Q: What does r2SCAN give for BaCo2Si2 (space group I4/mmm, #139)?
A: The lattice constant a is 3.900 Å, the lattice constant c is 12.28 Å, the density is 5.536 g/cm³, the mean distance to the nearest neighbour is 2.462 Å and the shortest distance between two atoms is 2.227 Å.

Task: estimate the SevenNet-l3i5 (machine-learned potential) result for Ba3MgAg2 (space group P4/mmm, #123).
Answer: volume 38 Å³/atom

Task: estimate the r2SCAN result for a neutral vacant Mg site (Va_Mg) in BaCaMg (space group I4mm, #107) (supercell size: 27 atoms).
Answer: mean outward shift of the defect site's first shell of neighbours 0.008 Å and largest shift of a host atom 0.139 Å

Task: estimate the HSE06+D3(BJ) result for HfPt4S4Se6 (space group Cm, #8).
Answer: calculated smallest direct gap 1.364 eV

Task: estimate the r2SCAN result for Zr2Pd2AlSb (space group I-42d, #122).
Answer: bulk modulus 128 GPa

Task: estimate the HSE06 result for Cu4Ge (space group I4/m, #87).
Answer: density of states within about 0.4 eV of the Fermi level 0.200 states/eV per atom

Q: What does rVV10 give for a sheet of Ti2TeSe6 (space group C2/m) (1 layer) (remark: doubtful: the gap is so narrow that the bands may be inverted)?
A: The mean electron mass is 0.65 m_e.

Q: What does HSE06 give for a neutral vacant Ta site (Va_Ta) (site 2 of 3) in HfTa5C6 (space group P-3m1, #164) (supercell size: 48 atoms)?
A: The density of states within about 0.4 eV of the Fermi level is 0.235 states/eV per atom.